At the hybrid DFT (HSE06) level, C6H12N2O4 (P21) shows a computed band gap of 6.2 eV.

At the hybrid DFT (HSE06) level, AlMn$_3$KO$_8$ (#8) shows a computed band gap of 3.3 eV.

At the r2SCAN+rVV10 level, C12H30Cl2N2NiO6 (P-1) shows a computed band gap of 2.9 eV.

At the r2SCAN+rVV10 level, C15H16N2O3 (P-1) shows a computed band gap of 3.4 eV.

At the DFT (r2SCAN) level, PtPd$_6$Li (#225) shows a computed band gap of 0.0 eV.

According to hybrid DFT (HSE06), PbCa$_2$SrS$_4$ (#74) has a computed band gap of 3.2 eV.

At the hybrid DFT (HSE06) level, Pt$_3$YP (#107) shows a computed band gap of 0.0 eV.

According to hybrid DFT (HSE06), LiTiBr4 (P2/m) has a computed band gap of 2.8 eV.